DFT results

Calculations on tetragonal GeO$_2$ (started as rutile) with HSE06@PBE yield a theoretical smallest valence-to-conduction band gap at the same k-point of 2.956 eV. Experiment gives it a band gap of 4.68 eV (rutile).